Calculated properties

Measurements on ZrB2 (P6/mmm) find a work function of 3.6 eV (thermionic emission). DFT-PBEsol predicts that the (112̄0) surface plane of AlB2-type ZrB₂ (4.7-Å-thick slab) has an E_vac − EF of 4.0 eV.

DFT-r2SCAN predicts that the (010) surface plane of PdNiSi₂ (space group Pmn2₁) (10.7-Å-thick slab) has an E_vac − EF of 4.8 eV.